DFT results

DFT (PBEsol) gives CuS2Sn (Pmna) (remark: without LO-TO splitting) a highest zone-center phonon of 294 cm⁻¹.
r2SCAN meta-GGA predicts that As2In7P5 (R3m) has a hole mass (harmonic mean over directions) of 0.153 m_e.
r2SCAN meta-GGA gives C2SSiV4 (P-6m2) a density of 5.335 g/cm³, a mean distance to the nearest neighbour of 2.154 Å, a lattice constant a of 3.042 Å, a lattice constant c of 11.18 Å and a mean distance from the V site to its 3 nearest neighbours of 2.051 Å.
WC predicts that Ag5Sn (P-62m) has a calculated band gap of 0.00 eV.